[PBEsol (partly with r2SCAN force constants) + T-matrix and Boltzmann transport] m-hafnium oxide, indium-on-hafnium substitution (InHf), charge state -1, free-carrier scattering neglected, defect concentration 1 × 10²⁰ cm⁻³, directionally averaged (remark: the same calculation in r2SCAN missed its lab check on dopants that give free carriers; the defect's scattering is probably a little low; the host's anharmonic force constants fit less well than usual): lattice thermal conductivity at 200 K = 20.0 W/(m K), lattice thermal conductivity at 400 K = 9.17 W/(m K), lattice thermal conductivity at 600 K = 6.16 W/(m K)